Simulation summary

Formula & Case & Functional & Ground-state q_Bader(W) [e] & Q_Bader of W (final state, incl. core-hole charge) [e] & Range (max − min) of W 4f7/2 shifts over like atoms in the initial-state approximation [eV] \\
\hline
bare W(110) slab & surface W atom (bonded to 10 W, and to C of the adsorbate; level with the adsorbate-free surface's top heavy atom; one of 3 alike) beside intact adsorbed CO, coverage 0.88 per nm² & r²SCAN on r²SCAN+rVV10 geometries & 0.10 & -0.47 & 0.18 \\